[HSE] orthorhombic La₂Ni₂Sn [Immm] (remark: without LO-TO splitting): highest-frequency Γ mode without LO–TO splitting = 144 cm⁻¹